compound  system  theory  remark  ¹⁷O QCC (C_Q) [MHz]
melt-quenched amorphous InGaZnO4 (quench rate 3 K/ps)  O atom (bonded to 1 In, 2 Ga and 1 Zn; 2.18 Å from the defect) at an O vacancy (charge +2; the missing O was bonded to 1 In, 1 Ga and 2 Zn; nearest metals Zn at 1.8 Å, Zn at 1.8 Å, Ga at 2.7 Å, In at 3.0 Å and Zn at 3.0 Å)  HSE06 on r2SCAN geometries  such values missed their lab check; a learned potential made the glass; includes a lasting rearrangement of the glass  -3.29